Crystal; Space group; Case; Method; Remark; Smallest-magnitude principal value of the ¹⁷O hyperfine tensor [MHz]; ¹⁷O A-tensor eigenvalue of intermediate magnitude [MHz]; Principal component of A(¹⁷O) with the largest absolute value [MHz]; Core-polarization contribution to the ¹⁷O isotropic hyperfine coupling constant [MHz]
baddeleyite-type hafnium dioxide; -; tin on the hafnium site neighboring yttrium on the hafnium site (Sn_Hf–Y_Hf), charge 0, spin 1/2, about C1 symmetry, nucleus: O with 1 Sn at 2.01 Å, 1 Hf at 2.10 Å, 1 O at 2.23 Å and 1 Y at 2.39 Å, 2.23 Å from the atom with the most spin; HSE; -; 16.0; 16.6; -158; 50.0
ordered Hf0.5Zr0.5O2; Pc; gallium on the hafnium site neighboring titanium on the hafnium site (Ga_Hf–Ti_Hf), polar orthorhombic phase, Hf and Zr in alternate (001) planes, charge 0, spin 1/2, about C1 symmetry, nucleus: O with 1 Ti at 1.85 Å and 1 Zr at 2.18 Å, with the most spin; HSE; a lower, rearranged state exists; 30.1; 32.9; -213; 72.2
beta-gallia; -; carbon on the oxygen site neighboring zinc on the gallium site (C_O–Zn_Ga), charge 0, spin 1/2, on the Ga site with 4 O at a mean 1.84 Å and the O site with 3 Ga at a mean 1.87 Å, about C1 symmetry, nucleus: O with 1 Zn at 1.95 Å and 3 Ga at 1.97 to 2.02 Å, 2.92 Å from the atom with the most spin; HSE; -; -8.10; -8.33; -25.2; 4.50
wurtzite zinc(II) oxide; P63mc; sulfur on the oxygen site neighboring sulfur on the oxygen site (S_O–S_O), charge +1, spin 1/2, about Cs symmetry, nucleus: O with 4 Zn at 1.94 to 1.98 Å, 3.33 Å from the atom with the most spin, mean of 2 alike; HSE; this charge is never the stable one; 0.11; 0.19; -3.82; 1.03
rock-salt magnesia; -; nitrogen on the oxygen site neighboring sodium on the magnesium site (N_O–Na_Mg), charge +3, spin 1/2, about C1 symmetry, nucleus: O with 5 Mg at 2.02 to 2.14 Å and 1 Na at 2.27 Å, 2.47 Å from the atom with the most spin; HSE; -; -1.88; -2.14; -36.9; 9.41
monoclinic ZrO2; P21/c; Au on Zr's site, charge 0, spin 1/2, about C1 symmetry, nucleus: O with 2 Zr at 2.08 to 2.12 Å and 1 O at 2.38 Å, with the most spin; HSE; this charge is never the stable one; 74.1; 76.3; -284; 103
α-Al2O3; R-3c; Y on Al's site next to interstitial O, charge +2, spin 1, about C1 symmetry, nucleus: O with 3 Al at 1.80 to 1.89 Å and 1 Y at 2.21 Å, 2.16 Å from the atom with the most spin; HSE; -; -6.15; -6.58; -63.0; 15.7
hafnium orthosilicate (HfSiO4); I41/amd; aluminum on the silicon site neighboring interstitial hydrogen (Al_Si–H_i), charge +1, spin 1/2, about C1 symmetry, nucleus: O with 1 Si at 1.63 Å and 2 Hf at 2.12 to 2.33 Å, 2.67 Å from the atom with the most spin; HSE; -; 0.73; 0.91; -30.5; 8.51
alpha-quartz SiO2; P3221; Ge on Si's site next to interstitial Na, charge 0, spin 1/2, about C1 symmetry, nucleus: O with 1 Si at 1.60 Å, 1 Ge at 1.91 Å and 1 Na at 2.41 Å, 1.91 Å from the atom with the most spin; HSE; this charge is never the stable one; -96.5; -97.0; -182; 22.1
tetragonal germanium oxide; -; gallium on the germanium site neighboring silicon on the germanium site (Ga_Ge–Si_Ge), charge +1, spin 1, about Cs symmetry, nucleus: O with 1 Si at 1.85 Å, 1 Ge at 2.07 Å and 1 Ga at 2.10 Å, 3.09 Å from the atom with the most spin; HSE; -; 33.9; 34.0; -153; 53.1